We ran harmonic transition-state theory on r2SCAN+rVV10//rev-vdW-DF2 on the loss of one F atom from adsorbed IrF2 to the Ir(211) surface, leaving IrF* and F* (remark: the same calculation in rev-vdW-DF2 missed its lab check on barriers; no saddle was found on the path) and found that its decadic logarithm of the forward rate coefficient in s⁻¹ at 200 °C is 11.4, its decadic logarithm of the forward rate coefficient in s⁻¹ at 300 °C is 11.8, its decadic logarithm of the forward rate coefficient in s⁻¹ at 400 °C is 12.1 and its log10 of the reverse reaction rate per site in s⁻¹ at unit coverages and 300 °C is 4.8.
When the reaction chain-C6* → 2 CCC* on Al/Co-terminated CoAl(110) (chain-C6: a chain of bare carbon atoms) is calculated with harmonic transition-state theory on optB88-vdW//rev-vdW-DF2 (remark: the same calculation in rev-vdW-DF2 missed its lab check on barriers), the decadic logarithm of the forward rate coefficient in s⁻¹ at 200 °C is -6.6, the decadic logarithm of the forward rate coefficient in s⁻¹ at 300 °C is -3.4 and the decadic logarithm of the forward rate coefficient in s⁻¹ at 400 °C is -1.1.
We ran harmonic transition-state theory on optB88-vdW//rev-vdW-DF2 on the reaction Mo(N(CH3)2)2* + H* → Mo(N(CH3)2)* + HN(CH3)2* on Mo(321) (remark: the same calculation in rev-vdW-DF2 missed its lab check on barriers; the saddle is only one stage's, and another may be higher; DFT didn't follow the whole path) and found that its log₁₀(k1/s⁻¹), forward step, per site with θ = 1 for each adsorbed reactant, T = 200 °C is -4.3, its log₁₀(k1/s⁻¹), forward step, per site with θ = 1 for each adsorbed reactant, T = 300 °C is -1.3, its log₁₀(k1/s⁻¹), forward step, per site with θ = 1 for each adsorbed reactant, T = 400 °C is 0.9 and its log10 of the reverse reaction rate per site in s⁻¹ at unit coverages and 300 °C is 6.4.
We ran harmonic transition-state theory on optB88-vdW//rev-vdW-DF2 on the CCHCHCHO* + O* → CCHCHCO* + OH* step on the (10-11) surface of Ru (remark: the same calculation in rev-vdW-DF2 missed its lab check on barriers) and found that its log₁₀(k1/s⁻¹), forward step, per site with θ = 1 for each adsorbed reactant, T = 200 °C is -1.7, its log₁₀(k1/s⁻¹), forward step, per site with θ = 1 for each adsorbed reactant, T = 300 °C is 1.0, its log₁₀(k1/s⁻¹), forward step, per site with θ = 1 for each adsorbed reactant, T = 400 °C is 2.8 and its log10 of the reverse reaction rate per site in s⁻¹ at unit coverages and 300 °C is 2.4.
When the reaction CCHCHCHCC* → CHCHCHC* + C2* on Al-terminated RuAl(100) is calculated with harmonic transition-state theory on r2SCAN+rVV10//rev-vdW-DF2 (remark: the same calculation in rev-vdW-DF2 missed its lab check on barriers), the decadic logarithm of the forward rate coefficient in s⁻¹ at 200 °C is 5.2, the decadic logarithm of the forward rate coefficient in s⁻¹ at 300 °C is 6.7, the decadic logarithm of the forward rate coefficient in s⁻¹ at 400 °C is 7.8 and the log10 of the reverse reaction rate per site in s⁻¹ at unit coverages and 300 °C is 9.9.
We ran harmonic transition-state theory on RPBE//rev-vdW-DF2 on the loss of SiCl3 from adsorbed cyclo[CH(SiCl3)CHCHCHCH] to give Cp(ads) and SiCl3(ads) on hexagonal MoSi2(10-11) terminated by silicon and found that its decadic logarithm of the forward rate coefficient in s⁻¹ at 200 °C is -8.5, its decadic logarithm of the forward rate coefficient in s⁻¹ at 300 °C is -4.5, its decadic logarithm of the forward rate coefficient in s⁻¹ at 400 °C is -1.8, its log10 of the reverse reaction rate per site in s⁻¹ at unit coverages and 300 °C is -1.8 and its base-10 logarithm of the reactive sticking coefficient at 300 °C is -21.9.
When the CH2CO* + O* → CHCO* + OH* step on the (110) surface of W is calculated with harmonic transition-state theory on rev-vdW-DF2 (remark: this method missed its lab check on barriers), the log₁₀(k1/s⁻¹), forward step, per site with θ = 1 for each adsorbed reactant, T = 200 °C is -1.3, the log₁₀(k1/s⁻¹), forward step, per site with θ = 1 for each adsorbed reactant, T = 300 °C is 1.3, the log₁₀(k1/s⁻¹), forward step, per site with θ = 1 for each adsorbed reactant, T = 400 °C is 3.2 and the log10 of the reverse reaction rate per site in s⁻¹ at unit coverages and 300 °C is 5.8.
We ran harmonic transition-state theory on rev-vdW-DF2 on loss of one Br atom from adsorbed SiH2Br to the surface, forming SiH2* and Br*, on Si-terminated WSi2(112) in the tetragonal phase (remark: this method missed its lab check on barriers) and found that its decadic logarithm of the forward rate coefficient in s⁻¹ at 200 °C is 8.0, its decadic logarithm of the forward rate coefficient in s⁻¹ at 300 °C is 8.8, its decadic logarithm of the forward rate coefficient in s⁻¹ at 400 °C is 9.3 and its log10 of the reverse reaction rate per site in s⁻¹ at unit coverages and 300 °C is 4.1.
We ran harmonic transition-state theory on rev-vdW-DF2 on the surface dissociation step TiHNCl* + * → TiHN* + Cl* on N/Ti-terminated TiN(100) (remark: this method missed its lab check on barriers) and found that its decadic logarithm of the forward rate coefficient in s⁻¹ at 200 °C is -1.6, its decadic logarithm of the forward rate coefficient in s⁻¹ at 300 °C is 0.9, its decadic logarithm of the forward rate coefficient in s⁻¹ at 400 °C is 2.7 and its log10 of the reverse reaction rate per site in s⁻¹ at unit coverages and 300 °C is 11.6.
When the loss of one H atom from adsorbed CH3N(C)CH2 to the Ni(111) surface, leaving CH3N(C)CH* and H* is calculated with harmonic transition-state theory on optB88-vdW//rev-vdW-DF2 (remark: the same calculation in rev-vdW-DF2 missed its lab check on barriers), the decadic logarithm of the forward rate coefficient in s⁻¹ at 200 °C is 6.2, the decadic logarithm of the forward rate coefficient in s⁻¹ at 300 °C is 7.5, the decadic logarithm of the forward rate coefficient in s⁻¹ at 400 °C is 8.4 and the log10 of the reverse reaction rate per site in s⁻¹ at unit coverages and 300 °C is 7.6.
When the CHCHCHCHCH* + O* → CHCHCHCHC* + OH* step on the (111) surface of Rh is calculated with harmonic transition-state theory on RPBE//rev-vdW-DF2, the log₁₀(k1/s⁻¹), forward step, per site with θ = 1 for each adsorbed reactant, T = 200 °C is 0.3, the log₁₀(k1/s⁻¹), forward step, per site with θ = 1 for each adsorbed reactant, T = 300 °C is 2.6, the log₁₀(k1/s⁻¹), forward step, per site with θ = 1 for each adsorbed reactant, T = 400 °C is 4.2 and the log10 of the reverse reaction rate per site in s⁻¹ at unit coverages and 300 °C is 2.9.
When the reaction Al(CH3)* + H* → Al* + CH4* on Al/Rh-terminated RhAl(110) is calculated with harmonic transition-state theory on optB88-vdW//rev-vdW-DF2 (remark: the same calculation in rev-vdW-DF2 missed its lab check on barriers), the log₁₀(k1/s⁻¹), forward step, per site with θ = 1 for each adsorbed reactant, T = 200 °C is -7.8, the log₁₀(k1/s⁻¹), forward step, per site with θ = 1 for each adsorbed reactant, T = 300 °C is -4.2, the log₁₀(k1/s⁻¹), forward step, per site with θ = 1 for each adsorbed reactant, T = 400 °C is -1.7 and the log10 of the reverse reaction rate per site in s⁻¹ at unit coverages and 300 °C is 0.8.